When vanadium (V, which isn't a vacancy) on Si's site next to interstitial H in 4H-SiC (space group P63mc) (4H polytype, charge -2, spin 1, on the quasi-cubic site of Si, about Cs symmetry, nucleus: Si with 4 C at 1.83 to 1.93 Å and 1 H at 1.87 Å, 2.94 Å from the atom with the most spin, mean of 2 alike) is calculated with r2SCAN on HSE06 geometries (remark: the isotropic part lacks core polarization), the ²⁹Si isotropic hyperfine coupling constant is -21.1 MHz and the ²⁹Si anisotropic HFCC A_aniso (A∥ = A_iso + 2A_aniso) is -0.82 MHz.